DFT results

r2SCAN+rVV10 predicts that the reaction Na-O + H2 → Na-H + H-O of one molecule with one Na-O bond in amorphous Na2Si2O5 (at one 2.34 Å bond picked for a low transition state and for a low product, with the attacked Na bonded to 4 O, and the leaving O to 1 Si and 3 Na at angles of 101°, 104° and 135° to the bond, in the product) (remark: a learned potential made the glass; other bonds change too; the attacked bond doesn't fully break) has a Na–O distance (attacked atom to leaving atom) of 2.70 Å, a d(Na–H) between the attacked atom and the attacking atom from the molecule of 2.26 Å, a H–H separation between the attacking and transferring atoms of the molecule of 4.14 Å and a leaving O–transferred H separation of 1.00 Å.